First-principles data

crystal, case, functional, remark, result
"InGaZnO₄ (amorphous, low density, 5.53 g/cm³)", "In atom (bonded to 5 O; 3.76 Å from the defect) at interstitial H (charge -1; as H on metal; nearest metals Ga at 1.5 Å, Ga at 2.5 Å, Zn at 2.8 Å, Ga at 3.3 Å and Ga at 3.4 Å)", LAK on r2SCAN geometries, "such values missed their lab check, which had only other elements; a learned potential made the glass; usually not the lowest form at this charge; includes a lasting rearrangement of the glass", ¹¹⁵In C_Q 165 MHz
gas-phase reaction V(NHtBu)4 → V(NHtBu)3 + NHtBu, -, r2SCAN-D4//PBE0-D3(BJ), not checked against measurements, bond dissociation enthalpy at 298 K 310.2 kJ/mol
α-MoO₃(010)-supported Ir_3 cluster (bare support), "most stable cluster geometry obtained, surface reaction not included", r2SCAN+rVV10, this method missed its lab check, "cluster binding energy per atom vs. separated adatoms on the surface (positive = bound) 0.43 eV; E_f/atom, referenced to the bulk metal 2.85 eV; binding energy per atom relative to free atoms (positive = bound) 4.72 eV"
the reaction Si2Cl6* → SiCl2SiCl3* + Cl* on Si-terminated NiSi2(111), -, harmonic transition-state theory on RPBE//rev-vdW-DF2, -, log10 of the backward rate constant in site⁻¹ s⁻¹ at 300 °C and unit coverages -4.3; log10 of the reactive uptake coefficient per gas-surface collision at T = 300 °C -18.0